Q: What does PBEsol give for an Al-for-Ga substitution in V6PtGa (space group Pm-3) (1 in 4)?
A: The electronic density of states near the Fermi level (within about 0.4 eV) is 1.223 states/eV per atom.

Q: What does optB86b-vdW give for Sr2MgRh4Ge3 (space group P-4m2)?
A: The electronic density of states near the Fermi level (within about 0.4 eV) is 0.437 states/eV per atom.

Q: What does rev-vdW-DF2 give for V3S4 (space group P63/m)?
A: The electronic density of states near the Fermi level (within about 0.4 eV) is 0.572 states/eV per atom.

Task: estimate the HSE06 result for a neutral Co monovacancy (site 1 of 4) in Ta2NbWCo8 (space group P3m1) (36-atom cell) (remark: doubtful: the cells may be in different spin or electronic states, so their differences needn't come from the stated change).
Answer: electronic density of states near the Fermi level (within about 0.4 eV) 0.505 states/eV per atom, spin polarisation in the vicinity of the Fermi level 1.00 %, total magnetic moment per cell 50.45 μ_B and largest atomic spin magnetic moment 2.168 μ_B

Q: What does rMS-RPBEl give for TiNi4Al5 (space group P4/mmm)?
A: The electronic density of states near the Fermi level (within about 0.4 eV) is 0.497 states/eV per atom.

Task: estimate the r2SCAN result for FePt5Ni6 (space group Immm).
Answer: electronic density of states near the Fermi level (within about 0.4 eV) 0.972 states/eV per atom, spin polarisation in the vicinity of the Fermi level -59.45 % and largest atomic spin magnetic moment 3.330 μ_B

Q: What does rMS-RPBEl give for LaPdGa2Al4 (space group P4/mmm) (remark: doubtful)?
A: The electronic density of states near the Fermi level (within about 0.4 eV) is 0.224 states/eV per atom.

Q: What does PBEsol give for a Zr-for-Sc substitution (next to 3 Al, 4 Cu, 1 Ir and 6 Sc) in Sc4IrCu2Al (space group R-3m) (1 in 16)?
A: The electronic density of states near the Fermi level (within about 0.4 eV) is 0.627 states/eV per atom.

Task: estimate the HSE06 result for La9ScSn2 (space group P4/mmm).
Answer: electronic density of states near the Fermi level (within about 0.4 eV) 0.992 states/eV per atom

Task: estimate the HSE06 result for an Al-for-Mg substitution in MgYZn (space group P31m) (1 in 9).
Answer: electronic density of states near the Fermi level (within about 0.4 eV) 0.501 states/eV per atom

Q: What does PBEsol give for V substituting for Ti (site 1 of 2) in Ti3Ni13 (space group P-6m2) (11.1% V)?
A: The electronic density of states near the Fermi level (within about 0.4 eV) is 1.072 states/eV per atom, the spin polarisation in the vicinity of the Fermi level is -19.12 % and the largest atomic spin magnetic moment is 0.552 μ_B.

Q: What does HSEsol give for a neutral Ir antisite on the Ca site in CaIrSn3 (space group I4mm) (25-atom cell)?
A: The electronic density of states near the Fermi level (within about 0.4 eV) is 0.347 states/eV per atom.

Q: What does HSEsol give for a neutral Ca antisite on the Pd site (site 2 of 3) in Ca2Pd4InSb3 (space group P-4m2) (30-atom cell)?
A: The electronic density of states near the Fermi level (within about 0.4 eV) is 0.360 states/eV per atom.

Task: estimate the BEEF-vdW result for an O-for-N substitution (next to 6 W) in V2W3C2N3 (space group P3m1) (1 in 12).
Answer: electronic density of states near the Fermi level (within about 0.4 eV) 0.325 states/eV per atom

Task: estimate the HSEsol result for Sr4Ni4Sn2Si5Ge (space group Cm).
Answer: electronic density of states near the Fermi level (within about 0.4 eV) 0.339 states/eV per atom

Q: What does r2SCAN give for Zr substituting for Ca in CaFePN (space group P4/nmm) (1 in 8)?
A: The electronic density of states near the Fermi level (within about 0.4 eV) is 0.410 states/eV per atom.

Q: What does HSE12s give for an Au-for-Ag substitution in HfPd6Ag (space group P4/mmm) (1 in 4)?
A: The electronic density of states near the Fermi level (within about 0.4 eV) is 0.466 states/eV per atom.

Task: estimate the HSE06 result for La4GeSb (space group P21/m).
Answer: electronic density of states near the Fermi level (within about 0.4 eV) 0.875 states/eV per atom

Q: What does MS-B86bl give for PtPdAuBi (space group F-43m) (remark: doubtful)?
A: The electronic density of states near the Fermi level (within about 0.4 eV) is 0.407 states/eV per atom.

Task: estimate the LDA result for an I-for-Se substitution (site 1 of 7) in ordered PtS0.25Se1.75 (space group P3m1) (1 in 21).
Answer: electronic density of states near the Fermi level (within about 0.4 eV) 0.302 states/eV per atom

Task: estimate the PBEsol result for ErAuCu4 (space group F-43m) (remark: doubtful).
Answer: electronic density of states near the Fermi level (within about 0.4 eV) 1.219 states/eV per atom

Task: estimate the r2SCAN+SOC result for Ru3Cu8 (space group C2/m).
Answer: electronic density of states near the Fermi level (within about 0.4 eV) 0.937 states/eV per atom

Q: What does r2SCAN+SOC give for a neutral Ga antisite on the La site in La2Au4Ga3Sb (space group P-4m2) (30-atom cell)?
A: The electronic density of states near the Fermi level (within about 0.4 eV) is 0.427 states/eV per atom.

Task: estimate the HSE06 result for MgRhCo2C (space group P4/mmm) (remark: doubtful: the run may have ended in a false, metastable or unconverged electronic or spin state).
Answer: electronic density of states near the Fermi level (within about 0.4 eV) 0.275 states/eV per atom, spin polarisation in the vicinity of the Fermi level -3.97 % and largest atomic spin magnetic moment 1.753 μ_B